{"compound": "TeSe5", "space_group": "C2", "method": "r²SCAN+rVV10", "calculated minimum direct energy gap [eV]": 1.03, "calculated band gap with SOC [eV]": 0.88}